Task: estimate the PBEsol result for ordered Nb0.5Ta0.5WSi in Fmm2.
Answer: lowest optical phonon at the zone centre (negative if imaginary) 104.9 cm⁻¹, electron-phonon coupling constant λ 0.732 and electrons' mean free path at 300 K 2.627 nm

Q: What does HSE06 give for ordered Si0.5Ge0.125Sn0.375 in P2?
A: The shear modulus (Hill average) is 45.44 GPa, the Young's modulus (Hill average) is 111.7 GPa, the Poisson's ratio (Hill average) is 0.229, the Vickers hardness (empirical estimate) is 6.861 GPa, the longitudinal speed of sound in a polycrystal is 5.412 km/s and the transverse speed of sound in a polycrystal is 3.208 km/s.

Q: What does r²SCAN give for In3BSbAs3 in R3m?
A: The lowest optical phonon at the zone centre (negative if imaginary) is 36.06 cm⁻¹.

Task: estimate the r²SCAN result for the Nb-Rh-Ni compound NbRhNi4 in F-43m.
Answer: density of states within about 0.4 eV of the Fermi level 1.086 states/eV per atom

Task: estimate the PET-MAD-S 1.6 (machine-learned potential) result for Ga4NPAs2 in P-42m.
Answer: lowest optical phonon at the zone centre (negative if imaginary) 90.82 cm⁻¹

Q: What does HSE06 give for NaErO2 in I41/amd?
A: The net magnetic moment is 0.8 μB per atom.

Q: What does MACE-MPA-0 (machine-learned potential) give for ordered Hg0.25Zn0.75S0.5Se0.5 in Pm (under uniaxial strain of +3% in the [100] direction, other dimensions fixed)?
A: The lowest optical phonon at the zone centre (negative if imaginary) is 32.09 cm⁻¹.

Task: estimate the PBEsol+D3 result for Cd2B in P-3m1 (remark: doubtful: it includes the strain energy of another functional's geometry).
Answer: formation energy 0.3 eV per atom

Q: What does PBEsol give for Cd3MgS3Te in P3m1?
A: The shear modulus (Hill average) is 15.65 GPa, the Young's modulus (Hill average) is 42.73 GPa, the elastic constant C11 is 76.27 GPa, the elastic constant C12 is 44.14 GPa, the elastic constant C13 is 38.16 GPa and the elastic constant C33 is 82.46 GPa.

Task: estimate the r²SCAN result for TiZn2Ge in C2/m.
Answer: volume 15 Å³ per atom

Q: What does HSE06 give for the Hf-Pd-Ag-Al compound HfPdAgAl in F-43m?
A: The density of states within about 0.2 eV of the Fermi level is 0.290 states/eV per atom, the mean Fermi velocity is 6.512 10⁵ m/s, the shear modulus (Hill average) is 30.68 GPa, the Young's modulus (Hill average) is 85.99 GPa, the elastic constant C11 is 161.4 GPa and the elastic constant C12 is 137.6 GPa.

Task: estimate the PET-MAD-S 1.6 (machine-learned potential) result for the potassium calcium yttrium fluoride KCaYF6 in P-6.
Answer: bulk modulus 84 GPa

Q: What does SevenNet-l3i5 (machine-learned potential) give for the Cu-Ni-Ga-Al compound CuNiGaAl in P4mm (remark: doubtful: it relaxed to a cell whose proportions differ from the given one's by over 8%)?
A: The formation energy is -0.4 eV per atom.

Task: estimate the optB88-vdW result for ordered Ba0.25Sr0.75O in Pm-3m (biaxially strained by +2% in the (001) plane).
Answer: volume 19 Å³ per atom

Q: What does PBEsol give for the lutetium tungsten oxide LuWO4 in P2/c (biaxially strained by +0.8% in the (010) plane)?
A: The lowest optical phonon at the zone centre (negative if imaginary) is 77.73 cm⁻¹.

Task: estimate the HSE06 result for ordered Hf0.5Ti0.5W3 in Cmmm.
Answer: density of states within about 0.2 eV of the Fermi level 0.627 states/eV per atom